Simulation summary

DFT-r2SCAN predicts that ScAlB2N4 in Pm has a hole eff. mass (directional harmonic avg.) of 1.303 m0 and a highest Γ-point phonon frequency of the simulation cell of 1071 cm^-1.
DFT (LDA) gives Cd3ZnSe2Te2 in Amm2 (remark: doubtful: the gap is so narrow that the bands may be inverted) a hole eff. mass (directional harmonic avg.) of 0.071 m0.
r2SCAN+D3(BJ) predicts that LuSbO4 in I4_1/a (remark: doubtful) has a hole eff. mass (directional harmonic avg.) of 2.740 m0.
DFT-r2SCAN predicts that K3Na6AsP2 in Immm has a hole eff. mass (directional harmonic avg.) of 0.388 m0, a highest Γ-point phonon frequency of the simulation cell of 211.6 cm^-1 and an energy relative to the composition-weighted average of KNa2P and KNa2As in their Fm-3m forms of 1.173 meV atom⁻¹.
DFT-r2SCAN predicts that Cd2Mg2HgZnS6 in Cm has a hole eff. mass (directional harmonic avg.) of 0.593 m0, a highest Γ-point phonon frequency of the simulation cell of 373.2 cm^-1 and an energy relative to the composition-weighted average of Cd2Hg3ZnS6 and Cd2Mg3ZnS6 in their Cm forms of -1.923 meV atom⁻¹.
SG4 predicts that Cd7ZnTe8 in P3m1 has a hole eff. mass (directional harmonic avg.) of 0.185 m0.
AK13 gives zinc silicon nitride in I-42d a hole eff. mass (directional harmonic avg.) of 1.377 m0.
AK13 predicts that Fr2TlGaCl6 in Fm-3m has a hole eff. mass (directional harmonic avg.) of 0.887 m0.
r2SCAN+D3(BJ) predicts that MgZn5Se6 in P3m1 has a hole eff. mass (directional harmonic avg.) of 0.384 m0.
r2SCAN+D4 predicts that Au2GaAlO4 in P-6m2 has a hole eff. mass (directional harmonic avg.) of 0.570 m0.
r2SCAN+D4 predicts that K3RbBr4 in Cmmm has a hole eff. mass (directional harmonic avg.) of 1.409 m0.
DFT-r2SCAN gives Ba3Ti2SnO9 in P-3m1 (remark: doubtful) a hole eff. mass (directional harmonic avg.) of 1.151 m0.